Computed values

crystal; symmetry; system; theory; net spin on all the Ga atoms [electrons]; net spin on all the In atoms [electrons]; net spin on all the O atoms [electrons]; net spin on all the W atoms [electrons]; net spin on all the Zn atoms [electrons]
monoclinic IGZO (InGaZnO₄); P2/m; defect pair of a W-for-In substitution and a missing Ga atom, Ga and Zn ordered in rows, charge +2, spin 1, on the In site with 6 O at a mean 2.19 Å, about C1 symmetry; DD-PBE0 on HSE06 geometries; -0.01; 0.00; 1.98; 0.00; 0.04